[PBE] Re2Se3Te (space group P3m1): density of electronic states g(E) within roughly 0.2 eV on either side of the Fermi level = 0.780 states/eV per atom, spin polarization near EF = 19.96 %, maximum spin magnetic moment on a single atom = 0.385 μ_B
[PBE] Ba2ZrPbO6 (space group Fm-3m): GH = 74.00 GPa, Young's modulus (Voigt–Reuss–Hill average) = 185.7 GPa, elastic constant C11 = 233.3 GPa, elastic constant C12 = 72.94 GPa, elastic constant C44 = 70.14 GPa